Simulation summary

According to BEEF-vdW, Ti6Mn3TlIn2 (Cmmm) has a calculated band-gap energy of 0.00 eV.

At the PET-OMAD-S (machine-learned potential) level, orthorhombic PbBr2 (under 6 GPa) shows a Hill-averaged shear modulus G_H of 15.10 GPa, a modulus of elasticity (Hill average) of 41.80 GPa, a Hill-averaged Poisson ratio of 0.384, a longitudinal acoustic velocity (polycrystalline average) of 3.180 km s⁻¹, a shear sound speed (polycrystalline) of 1.378 km s⁻¹ and a Θ_D (elastic) of 157.3 K.

According to PET-MAD-S 1.6 (machine-learned potential), LaLuSeS (Cm) has a max. Γ phonon freq. (computed cell) of 267.0 cm^-1.

At the DFT-PBEsol level, Sc3Ni6Zn2In (Immm) shows an average volume per atom of 13.7 Å³ per atom.

At the DFT-r2SCAN level, ScIn2Ga2N5 (R3m) shows an average volume per atom of 13.7 Å³ per atom.

According to DFT-HSE06, ZnPd2Cu (Fm-3m) (-0.8% isotropic strain within the (110) plane) has an average volume per atom of 13.6 Å³ per atom.

At the DFT (LDA) level, Na2SnCd2Te4 (C2/m) shows a conduction-band effective mass of 0.24 m_e.

According to SOGGA11, NiAlP (F-43m) has a second-order elastic constant C44 of 48.39 GPa, a Hill-averaged Poisson ratio of 0.383, a longitudinal acoustic velocity (polycrystalline average) of 5.880 km s⁻¹, a shear sound speed (polycrystalline) of 2.565 km s⁻¹ and a Θ_D (elastic) of 355.5 K.

At the CHGNet 0.3.0 (machine-learned potential) level, Fe7Al2 (P-3m1) (remark: without LO-TO splitting) shows a top zone-centre optical mode of 299 cm^-1.

According to DFT-PBEsol, LiAgCu (Imm2) has a formation energy from the elements of -0.04 eV/atom.

According to DFT-PBEsol, ScNbO4 (C2/m) (remark: doubtful) has a directionally averaged hole effective mass (harmonic mean) of 5.799 m_e.

At the DFT-PBEsol level, Mg2Cd3Se2S3 (Cm) shows a bulk modulus K of 55 GPa.